| compound | symmetry | method | cell volume per atom [Å³ per atom] |
|---|---|---|---|
| PbIr2S6 | P-31m | SevenNet-l3i5 (machine-learned potential) | 21.6 |